DFT results

At the r2SCAN meta-GGA level, α-Ga2O3 (R-3c) containing 1.3×10²¹ cm⁻³ substitutional W on Ga sites (3.12% site fraction) (periodic array of neutral dopants, at the undoped r2SCAN lattice, site symmetry 3) (remark: not checked against measurements) shows a mean nearest-neighbor distance of W of 2.086 Å, a shortest nearest-neighbor distance of W of 2.061 Å, a longest nearest-neighbor distance of W of 2.110 Å, a displacement of W from the lattice site of 0.05 Å, a magnetic moment per dopant of 2.93 μB and a mean nearest-neighbor distance of the replaced atom in the undoped host of 1.999 Å.